formula	measured	method	minimum direct band gap (evGW0) [eV]
rock-salt BaO	smallest direct gap 3.98 eV (NaCl type, single crystal, 2 K, direct gap at X point)	evGW0 from PBE	3.95